Simulation summary

[CCSD(T)//ωB97X-D3(BJ)] gas-phase ion-pair formation e⁻ + AlF3(NHMe2) → AlF3⁻ + HNMe2⁺ + e⁻ (remark: not checked against measurements): thermochemical reaction threshold ΔE(0 K) = 9.31 eV
[CCSD(T)//ωB97X-D3(BJ)] gas-phase dissociative electron attachment e⁻ + SnCp(OH) → SnCp⁻ (rearranged) + OH (remark: not checked against measurements): thermochemical reaction threshold ΔE(0 K) = 3.23 eV